Calculated properties

* TiPt3 (space group #139): WC density of states within about 0.2 eV of the Fermi level 0.615 states/eV per atom, mean Fermi velocity 3.392 10⁵ m/s
* V4CP2N (space group #164): DFT (r2SCAN) density of states within about 0.2 eV of the Fermi level 0.571 states/eV per atom
* AlSc4Zr (space group #123): optB88-vdW density of states within about 0.2 eV of the Fermi level 1.207 states/eV per atom
* Hf3MoC2Si2 (space group P3m1): hybrid DFT (HSE06) density of states within about 0.2 eV of the Fermi level 0.261 states/eV per atom